DFT results

RuAl (CsCl prototype), Σ5 (210)[001] symmetric tilt grain boundary, interstitial H, solute concentration at the boundary of 1 atom/1.19 nm² | r2SCAN meta-GGA (remark: not checked against measurements) | E_seg at the most stable site, relative to a bulk RuAl interstitial site (negative = bound) -0.41 eV